First-principles data

## OH-terminated amorphous SiO2 (4.1 OH/nm²), reaction O-H* + (O)2AlEt* → (O)3Al* + C2H6 (later ligand exchange; following O-H* + AlEt3 → O-AlEt2* + C2H6 and then O-H* + O-AlEt2* → (O)2AlEt* + C2H6; the grafted Al is bonded to two O of the surface), surface cell area 1.45 nm²
ωB97M-V//r²SCAN+rVV10 with a CCSD(T) cluster correction results
remark: not checked against measurements; may be largely strain; one patch of a glass that a learned potential made
reaction energy ΔEr to the isolated products: 0.91 eV

## monoclinic Ga2O3, oxygen vacancies, 4-fold coordinated O site, charge-neutral
HSE06 hybrid DFT results
remark: a lower structure may have been missed; this charge state may not be the stable one
distance of the nearest gallium neighbor from the vacancy center: 1.55 Å
Ga-to-vacancy distance d(Ga–vac) for the 2nd closest Ga atom: 1.99 Å
distance from the vacancy site to the 3rd–4th closest Ga atoms: 2.16 Å